DFT results

Q: What does r2SCAN give for the (001) surface of lutetium copper silicide Lu3Cu4Si4 in Immm (outermost layer half a layer of Lu, subsurface 2 Cu and, on the other side, outermost layer half a layer of Lu, subsurface LuSi2)?
A: The averaged surface energy E_surf is 1.74 J m-2 and the mean direction-averaged surface stress (tensile positive) is 1.0 N/m.

Task: estimate the r2SCAN result for the (0001) surface of Th-Ir compound Th7Ir3 in P6_3mc (outermost layer 3 Ir, subsurface 3 Th and, on the other side, outermost layer 4 Th, subsurface 3 Th).
Answer: averaged surface energy E_surf 1.23 J m-2 and mean direction-averaged surface stress (tensile positive) -0.1 N/m